compound	space group	case	theory	result	experiment
TaW₁₀Mo₃As	P3m1	-	DFT-r2SCAN	degree of elongation of the equilibrium particle shape 1; flatness of the minimum-surface-energy crystal shape 1.54; dominant facet family's share of the equilibrium crystal shape (ECS) area 41 %; mean surface energy of the equilibrium morphology 2.66 J/m^2; formation energy of a 5 nm nanoparticle 0.354 eV atom⁻¹; sphericity of the Wulff shape 0.88	-
titania	I4/mmm	-	r²SCAN+U	calculated lowest direct bandgap 3.63 eV	TiO2 (anatase, I41/amd): smallest direct gap = 3.5 eV
Na2MgTi(PO4)2(SO4)	Cc	-	DFT-HSE06	calculated electronic band gap 3.8 eV	-
WRe7	Fm-3m	(110) surface	DFT-r2SCAN	surface energy 3.3 J/m^2	-
Sc5Sb4Te	Immm	interstitial H	r²SCAN+rVV10	binding energy for single-H insertion -0.80 eV; change in cell volume induced by one extra hydrogen atom 3.7 Å3; M_tot(host cell + one H atom) − M_tot(host cell) 0.00 μB	-
SnGe3(SeO3)8	P-1	As on Se's site	derived from HSE06, and from the study of a defect (r²SCAN+rVV10, against HSE06's band edges, with one trapped carrier's self-interaction removed)	energy separation between the dopant's acceptor level and the closer band edge 2.78 eV	-
Ba₄HfN₄	P1̄	-	DFT-r2SCAN	density ρ 6.46 g/cm^3; E_hull (compound itself excluded from the hull) 17 meV atom⁻¹; cohesive energy 4.78 eV atom⁻¹	-
Ac₄Sc₃O₁₀	P2₁/c	-	DFT-r2SCAN	cell volume per atom 15 Å³ per atom	-
KF	P63/mmc	-	r²SCAN+rVV10	density ρ 2.63 g/cm^3; E_hull (compound itself excluded from the hull) 15 meV atom⁻¹; cohesive energy 3.86 eV atom⁻¹	KF (Fm-3m): cohesive energy = 175.8 kcal/mol, or 3.812 eV per atom (experimental atomization energy per formula unit); KF (cubic, Fm-3m): density = 2.48 g/cm³ (298 K)
Mn₂FeRu₅	P4/mmm	-	DFT-r2SCAN	cell volume per atom 13 Å³ per atom	-
Zr₁₂Ni₁₃Si₁₁	Pm	-	DFT-r2SCAN	bulk modulus B 172 GPa	-
Mn₅Ga₃	Cmmm	-	DFT-r2SCAN	density ρ 7.10 g/cm^3; E_hull (compound itself excluded from the hull) 25 meV atom⁻¹; cohesive energy 3.26 eV atom⁻¹; total DOS at the Fermi energy 0.58 per eV per atom	-